Computed values

Formula; Symmetry; Case; Functional; Remark; Result
amorphous In-Ga oxide (In:Ga = 3:1); -; "In atom (neighbours O at 2.12, 2.12, 2.14, 2.14 and 2.18 Å; nearest metal Ga at 3.27 Å; 2.84 Å from the defect) at interstitial H (charge +1; as a hydroxyl; nearest metals In at 2.4 Å, In at 2.6 Å, Ga at 2.8 Å, In at 2.8 Å and In at 3.0 Å)"; HSE06 ΔSCF on r²SCAN geometries; "not checked against measurements; a learned potential made the glass; includes a lasting rearrangement of the glass; without the cell's charged background, about 0.2 eV higher per unit of positive charge"; In 3d core-level shift (CLS) from the mean In binding energy in the pristine film 0.01 eV
product complex of the gas-phase reaction Ta(N(CH3)2)5 + SiH3OH → Ta(N(CH3)2)4(OSiH3) + HN(CH3)2; -; "singlet; second reactant: a molecular model of a lone silanol, in its smallest model; surface modeled: silica"; PBE0-D3(BJ)//ωB97X-D3(BJ); not checked against measurements; H − H(separated reactants) at 298 K -129.8 kJ/mol
gallium arsenide (GaAs); -; H–Ga defect pair (H_i–Ga_As), spin magnetic moments of 1 and 0 μB in charge states 0 and -1, respectively; DFT-r2SCAN; "from an extrapolated curve; such values missed their lab check"; "lattice relaxation energy in charge state 0, starting from the relaxed structure of charge state -1 0.13 eV; HR factor, q = 0, starting at the q = -1 geometry 8.0"
gallium zinc oxide (amorphous, 2 Ga per 1 Zn); -; "O atom (bonded to 2 Ga and 1 Zn; 3.14 Å from the defect) at an O vacancy with one H 2.0 Å away (charge -1; as H on metal; the missing O was bonded to 2 Ga and 2 Zn; the metals nearest to the vacant site are Ga at 1.5 Å, Zn at 1.6 Å, Ga at 2.0 Å, Zn at 2.7 Å and Zn at 2.8 Å)"; HSE06 on r²SCAN geometries; "such values missed their lab check; a learned potential made the glass; metals trap two of the electrons"; ¹⁷O quadrupole coupling constant (C_Q) 3.66 MHz
otherwise uncovered (110) surface of InP; -; reaction Cl* + H* → HCl(g) (recombinative desorption) at two bonded surface atoms (In-Cl and P-H), 1.47 nm² simulation cell; HSE06-D3(BJ)//r²SCAN+rVV10; r2SCAN+rVV10 missed its lab check on barriers; "activation energy barrier (Ea) 1.42 eV; reverse barrier from the adsorbed products 0.24 eV; maximum uphill energy along the full pathway through desorption, from any state to any later one 1.56 eV"
product complex of the gas-phase ligand exchange WCl6 + Al(N(CH3)2)3 → W(N(CH3)2)Cl5 + Al(N(CH3)2)2Cl; -; in the singlet electronic state; ωB97X-D3(BJ); -; "entropy difference ΔS vs. free reactants (298 K, 1 bar) -147.7 J/(mol K); length of the extra chlorine-aluminum bond connecting the two reaction partners 2.46 Å; bond order (Mayer) of the additional Cl···Al bonding interaction between the reactants 0.43; Hirshfeld charge of the first reactant fragment -0.15 e"
Si(OEt)4 adsorbed on fluorinated β-Ga2O3(010), with 2.9 terminal F and 8.7 bridging F per nm²; -; non-dissociative adsorption, θ = 0.73 nm⁻²; r²SCAN+rVV10; the surface is metastable, as it has a lower form; "Q_Bader(adsorbate), net 0.27 e; vacuum level shift upon adsorption -1.29 eV"
Ti(OH)2F–OTi(OH)3 + H2O (aqueous Ti–O cleavage, TiO2 cluster model); -; +3 explicit H2O, pure H2O, hydrolysis; r²SCAN-D4/SMD//B3LYP-D4; "this method missed its lab check; includes the metal's uptake of water; the metal may hold too few waters; forms with a further bridge, which can be much lower, were left out"; "reactant-complex free energy at 25 °C, referenced to the free reactants -22.8 kJ/mol; free energy change from the separate reactants to the Ti-O bond-breaking transition state at 25 °C 23.1 kJ/mol; G(product complex) − G(separated reactants) at 25 °C 10.2 kJ/mol"
aqueous reaction Si(NH2)3-NH2 + HF2⁻ (Si–N scission, SiN_x cluster model); -; no further explicit waters, etchant at 1 mol/L, associative path; ωB97M-V/SMD//B3LYP-D4; "this method missed its lab check; with so few waters the barrier may be far off; ωB97M-V's Si-N barriers are far below those from measured etch rates"; "effective activation Gibbs energy at 25 °C (maximum rise above the lowest preceding minimum, reactants included) 67.2 kJ/mol; base-10 logarithm of the per-bond Eyring rate in s⁻¹ at 25 °C and an etchant concentration of 1 mol L⁻¹ 1.0; decimal logarithm of the second-order Eyring rate coefficient per bond in dm³ mol⁻¹ s⁻¹ at 25 °C and infinite dilution 1.0"
H:Si(100)-2×1 with both atoms of every dimer singly terminated; -; reaction Si-H* + Al(acac)3 → Si-Al(acac)2* + Hacac (ligand exchange on a hydrogen-ended surface), computational cell spanning 1.18 nm^2; r²SCAN+rVV10; crowded by its periodic images; "saddle-point distance R(H···O) of the bond formed in the reaction 1.04 Å; saddle-point distance R(Al···Si) of the bond formed in the reaction 3.21 Å; TS bond length of the scissile Si-H bond 2.18 Å; interatomic Al-O distance at the TS for the shorter of two bonds that break 1.98 Å; transition-state Al-O bond length, longer of the two bonds broken 3.62 Å"
ordered Hf0.5Zr0.5O2; Pc, No. 7; W–Al defect pair (W_Hf–Al_Hf), polar orthorhombic phase, Hf and Zr in alternate (001) planes, charge -1, spin 1, about C1 symmetry, nucleus: Zr with 7 O at 2.09 to 2.29 Å, 3.38 Å from the atom with the most spin; PBEsol on HSE06 geometries; not checked against measurements; ⁹¹Zr quadrupole coupling constant CQ 30.0 MHz
interstitial Rh in phosphosilicate glass, one P to every eight Si; -; q = +3, midgap Fermi level, mean over the most stable site in each supercell; PBEsol on r²SCAN geometries; "not checked against measurements; the glass is a bond-switching model"; "solution energy with bulk rhodium as the reference state 9.61 eV; solution energy with a gas-phase Rh atom as reference 2.93 eV"
amorphous Ga-Zn oxide (Ga:Zn = 1:5); -; "O atom (bonded to 1 Ga and 3 Zn; 3.14 Å from the defect) at an O vacancy (charge 0; the missing O was bonded to 1 Ga and 3 Zn; nearest metals Zn at 1.6 Å, Ga at 1.6 Å, Zn at 2.4 Å, Zn at 2.4 Å and Ga at 3.2 Å)"; DFT-r2SCAN; "such values missed their lab check; a learned potential made the glass"; "¹⁷O quadrupole coupling constant (C_Q) 3.85 MHz; quadrupolar asymmetry parameter ηQ 0.52"
cubic molybdenum (Mo); Im-3m, No. 229; F-H complex (off-center substitutional F at the Mo site, interstitial H), supercell: 108 sites, separation: 2.13 Å, shared host neighbors: none, Mo neighbors: 5 for F, 3 for H; DFT-r2SCAN; -; "change in total relaxation volume on association of the two defects -1.2 Å3; greatest distance moved by a host atom 0.09 Å; Bader charge on F -0.79 e; d_min(F-Mo) 2.16 Å; off-centre shift of fluorine relative to its lattice site 1.09 Å; Bader charge on H -0.40 e"
GaF3(01-12) (5-fold-coordinated site); -; ligand transfer F* + GeCl4 → Cl* + GeFCl3, which hands Cl to a top Ga atom (originally bonded to 5 F), in-plane supercell area: 2.01 nm2; transition-state theory on rev-vdW-DF2//r²SCAN+rVV10; "r2SCAN+rVV10 missed its lab check on barriers; the products lie above the transition state; this method's largest rise lies between other states"; "log10 of the pseudo-first-order rate constant in s⁻¹ per free site, from the gas at 1 Torr and 150 °C 3.6; log10 of the pseudo-first-order rate constant in s⁻¹ per free site, from the gas at 1 Torr and 250 °C 2.9; log10 of the pseudo-first-order rate constant in s⁻¹ per free site, from the gas at 1 Torr and 350 °C 2.5; log10 k (k in s⁻¹) at 150 °C, starting from the adsorbed state 9.1; log10 k (k in s⁻¹) at 250 °C, starting from the adsorbed state 9.6; log10 k (k in s⁻¹) at 350 °C, starting from the adsorbed state 10.0"
gas-phase dissociative ionization e⁻ + BMe2(CH2SiMe3) → BMe(CH2SiMe3)⁺ + CH3 + 2 e⁻; -; -; B2GP-PLYP-D3(BJ)//ωB97X-D3(BJ); not checked against measurements; thermodynamic threshold (T = 0 K) 9.72 eV
Al(CH3)Cl2* → Al(CH3)Cl* + Cl* on Al/Cu-terminated η2-CuAl(001) (axes b < c < a); -; -; r²SCAN+rVV10//rev-vdW-DF2; the same calculation in rev-vdW-DF2 missed its lab check; "activation barrier relative to the adsorbed reactant 0.72 eV; TS energy vs. gas-phase reactant -1.51 eV"
hydrogen loss from adsorbed SiH3CH3 (SiH3CH3* → SiH2CH3* + H*) on the Si-terminated C54-TiSi2(111) slab carrying 1.7 preadsorbed C6H6/nm²; -; periodic surface cell of 1.82 square nanometres; harmonic transition-state theory on r²SCAN+rVV10//rev-vdW-DF2; "the same calculation in rev-vdW-DF2 missed its lab check on clean surfaces' barriers; any barrier to entering the layer is left out"; common logarithm of the reaction probability per surface collision from the gas phase at 300 °C, layer blocking not included -0.5
the gas-phase dissociation W(CO)4(thf) → W(CO)3(thf) + CO; -; thf: tetrahydrofuran; ωB97M-V//ωB97X-D3(BJ); not checked against measurements; 0 K bond dissociation energy 1.78 eV
Ta; Im-3m; dissolved Ir; RPBE on r²SCAN geometries; the same calculation in r2SCAN missed its lab check; equilibrium interstitial diffusion activation energy Q, measured from its lowest-energy site 4.46 eV
orthorhombic Pmc2₁ MgZnO2 with Ge at 2.6×10²¹ cm⁻³ on 12.5% of Zn sites; -; chemically ordered alloy, supercell of neutral dopants, lattice constants from undoped r2SCAN, m dopant site, SOC not included; TASK on r²SCAN geometries; "not checked against measurements; the host is distorted throughout the cell; another form is close in energy, and other methods may prefer it"; "calculated average second-lowest impurity-band energy in the gap above the valence-band edge 1.53 eV; calculated E − EV at the bottom of the second-lowest in-gap impurity band 1.28 eV; calculated second-lowest in-gap impurity-band top, E − E_VBM 1.65 eV; occupation of the second-lowest in-gap impurity band 100 %; on-site Ge contribution to the second-lowest impurity band in the forbidden gap 26 %; Ge-neighbor fraction of the second-lowest IB in the gap 50 %"
indium zinc oxide (amorphous, 5 In per 1 Zn); -; O atom (bonded to 2 In and 2 Zn at 1.93 to 2.49 Å), quenched sample no. 7, free of defects; r²SCAN with semicore states; "such values missed their lab check; a learned potential made the glass"; ¹⁷O quadrupole coupling constant (C_Q) -2.88 MHz
TiN(111), with a full layer of F in the places of the next N; -; recoil ejection of N from the surface, PKA: N with 6 N–Ti bonds to the surface, depth from topmost atom: 2.45 Å, E_PKA = 17.59 eV, direction: outward normal, cell: 0.93 nm², temperature: 0 K, one trajectory; r²SCAN molecular dynamics; -; "attractive force drawing N back to the surface after 3.53 fs 6.49 eV/Å; attractive force drawing N back to the surface after 7.41 fs 5.18 eV/Å; attractive force drawing N back to the surface after 11.01 fs 4.39 eV/Å; attractive force drawing N back to the surface after 15.86 fs 5.78 eV/Å; attractive force drawing N back to the surface after 21.78 fs 3.96 eV/Å; attractive force drawing N back to the surface after 27.89 fs 2.78 eV/Å"
β-Si3N4(0001) surface with 6.0 NH2/nm² and 6.0 NH/nm²; -; "reaction Ta-N-H* + BCl3 → Ta-N-BCl2* + HCl (next cycle's ligand exchange; following N-H* + TaCl5 → N-TaCl4* + HCl and then N-TaCl4* + NH3 → N-TaCl3(NH2)* + HCl and then N-TaCl3(NH2)* + NH3 → N-TaCl2(NH2)2* + HCl and then N-TaCl2(NH2)2* + NH3 → N-TaCl(NH2)3* + HCl and then N-TaCl(NH2)3* + NH3 → N-Ta(NH2)4* + HCl; the grafted Ta is bonded to one NH of the surface), computational cell spanning 1.50 nm^2"; HSE06-D3(BJ)//r²SCAN+rVV10; -; "calculated HOMO–LUMO gap of the thin slab before reaction (including surface states) 4.11 eV; vacuum-aligned highest occupied eigenvalue of the initial slab -4.96 eV; E_LUMO − E_vac of the slab before reaction -0.85 eV; calculated thin-slab band gap including surface states after the reaction and removal of any gaseous product 3.79 eV; post-reaction HOMO level of the slab relative to E_vac (any gaseous by-product removed) -5.54 eV; vacuum-referenced LUMO level of the slab after the step and desorption of any gaseous product -1.75 eV"